[PET-MAD-S 1.6 (machine-learned potential)] hexagonal Zn3RhLa3Ge2 [P-62m]: volume per atom = 22 Å^3/atom
[r²SCAN] C14 Fe2Hf, (10-10) face, film 12.6 angstroms in thickness: density of states within about 0.2 eV of the Fermi energy = 0.612 states/eV per atom, near-EF spin polarization = -18.93 %, largest on-site spin moment = 2.978 μ_B
[PET-OMat-S (machine-learned potential)] tetragonal CaSrB4C4 [I422]: bulk modulus K = 125 GPa
[r²SCAN] Pd6Zn2B [Fm-3m], (111) surface, 4.6 Å film: electron work function = 5.0 eV
[HSE06] Ca2Pd3Au [R-3m], neutral H interstitial, 24-atom cell: density of states within about 0.4 eV of the Fermi energy = 0.297 states/eV per atom
[r²SCAN] monoclinic Sn4CuAu2 [C2/m]: volume per atom = 23 Å^3/atom
[rev-vdW-DF2] Ta3TeS [Cmcm]: E_form = -0.5 eV atom⁻¹
[AM05] orthorhombic CuZr2Si4 [Cmcm]: density of states within about 0.4 eV of the Fermi energy = 0.280 states/eV per atom
[HSE06] Ga2Al3N4P [R3m], C substituting for N (site 3 of 4), 1 in 12: density of states within about 0.4 eV of the Fermi energy = 0.035 states/eV per atom
[HSE06] tetragonal RuMoV6 [P4/mmm]: density of states within about 0.4 eV of the Fermi energy = 0.807 states/eV per atom
[mBEEF] orthorhombic TiCrAgS4 [I212121], substitutional bismuth impurity at the titanium site, site fraction 1/4 (remark: doubtful: the moment doesn't fit the electron count, so bands are partly filled on this k-mesh): calculated HOMO-LUMO energy gap ΔEHL = 0.000 eV
[HSE06] orthorhombic Al4InZn3Sr2 [C222], substitutional nickel impurity at the zinc site (4-fold site), site fraction 1/9: substitution energy = 0.0 eV